Q: What does HISS + transition-state theory with a kT/h prefactor give for a Si dangling bond (backed by three O) near the interface of SiO2 on Si0.75Ge0.25(110) strained to Si (4.3 Å into the amorphous SiO2 from interface 2, total charge 0, reaction: Si-H → bare Si + H on a nearby anion) (remark: one path at one site in one model; the products have a lower arrangement; the same calculation in HSE06 missed its lab check)?
A: The zero-point-corrected log10 of the reverse reaction rate in s⁻¹ at 125 °C is 4.2 and the zero-point-corrected log10 of the reverse reaction rate in s⁻¹ at 400 °C is 8.0.

Task: estimate the RPBE + transition-state theory with a kT/h prefactor result for an O₂Si≡Si• centre near the SiO2/Si(110) interface (1.4 Å into the amorphous SiO2 from interface 1, total charge 0, reaction: among the atoms of Si• + H2S, a step that breaks S-H and forms Si-H) (remark: one path at one site in one model; a more direct path may be much lower; the products have a lower arrangement; not checked against measurements).
Answer: zero-point-corrected log10 of the reverse reaction rate in s⁻¹ at 125 °C 10.1 and zero-point-corrected log10 of the reverse reaction rate in s⁻¹ at 400 °C 11.5

Task: estimate the r²SCAN + transition-state theory with a kT/h prefactor result for an N dangling bond (backed by two Si) near the interface of Si3N4 on Si(001) (1.6 Å into the amorphous Si3N4 from interface 1, total charge +1, reaction: N-H → bare N + H in a nearby bond) (remark: one path at one site in one model; the bonds that change differ from those named; the products have a lower arrangement; a carrier stays in the bands, so the reacting atoms have another charge; not checked against measurements).
Answer: zero-point-corrected log10 of the reverse reaction rate in s⁻¹ at 125 °C 5.9 and zero-point-corrected log10 of the reverse reaction rate in s⁻¹ at 400 °C 9.0

Q: What does r²SCAN + transition-state theory with a kT/h prefactor give for near-interface V_O for SiO2 on the polar c-plane faces of 4H-SiC (3.5 Å into the amorphous SiO2 from interface 1, the Si face, (0001), of 4H-SiC against SiO2, total charge +1, reaction: Si-H-Si → Si-Si + H on a nearby anion) (remark: one path at one site in one model; the products have a lower arrangement; not checked against measurements)?
A: The zero-point-corrected log10 of the reverse reaction rate in s⁻¹ at 125 °C is -4.3 and the zero-point-corrected log10 of the reverse reaction rate in s⁻¹ at 400 °C is 3.0.

Task: estimate the HSE06 + transition-state theory with a kT/h prefactor result for a Ga dangling bond back-bonded to three As atoms near the Al2O3/In0.5Ga0.5As(110) interface (1.2 Å into the In0.5Ga0.5As from interface 1, the upper (110) face of In0.5Ga0.5As against Al2O3, total charge +1, reaction: Ga-H + H on an anion → bare Ga + H2) (remark: one path at one site in one model; an end point may not be fully relaxed; the products have a lower arrangement; not checked against measurements).
Answer: zero-point-corrected log10 of the reverse reaction rate in s⁻¹ at 125 °C 10.5 and zero-point-corrected log10 of the reverse reaction rate in s⁻¹ at 400 °C 11.7

Q: What does r²SCAN + transition-state theory with a kT/h prefactor give for an O vacancy near the interface of amorphous La2O3 on amorphous SiO2 (5.9 Å into the amorphous SiO2 from interface 1, total charge +1, reaction: Si-H-Si → Si-Si + H on a nearby anion) (remark: one path at one site in one model; the products have a lower arrangement; not checked against measurements)?
A: The zero-point-corrected log10 of the reverse reaction rate in s⁻¹ at 125 °C is 0.2 and the zero-point-corrected log10 of the reverse reaction rate in s⁻¹ at 400 °C is 5.6.

Q: What does HSE06 + transition-state theory with a kT/h prefactor give for the oxygen vacancy (V_O) close to the interface of indium-terminated InP(001) with Al2O3 (0.1 Å into the amorphous Al2O3 from interface 1, the upper cation-terminated (001) face of InP against Al2O3, total charge +2, reaction: H in the O vacancy + H on a nearby anion → the vacancy + H2) (remark: one path at one site in one model; not checked against measurements)?
A: The zero-point-corrected log10 of the reverse reaction rate in s⁻¹ at 125 °C is 2.8 and the zero-point-corrected log10 of the reverse reaction rate in s⁻¹ at 400 °C is 7.1.

Q: What does HISS + transition-state theory with a kT/h prefactor give for an O vacancy near the interface of SiO2 on relaxed Si0.25Ge0.75(001) (0.1 Å into the Si0.25Ge0.75 from interface 1, total charge +1, reaction: Si-H-Si → Si-Si + H on a nearby anion) (remark: one path at one site in one model; the products have a lower arrangement; not checked against measurements)?
A: The zero-point-corrected log10 of the reverse reaction rate in s⁻¹ at 125 °C is -3.4 and the zero-point-corrected log10 of the reverse reaction rate in s⁻¹ at 400 °C is 3.5.